First-principles data

With r²SCAN+rVV10 on rescaled r²SCAN geometries, we obtain for C trapped at a vacancy of Ni in NiSi2 in Fm-3m (remark: not checked against measurements) a log10 of the vacancy concentration per host atom required to trap 50% of the C at 100 °C of -21.7, a log10 of the vacancy concentration per host atom required to trap 50% of the C at 400 °C of -12.0 and a log10 of the vacancy concentration per host atom required to trap 50% of the C at 800 °C of -7.6.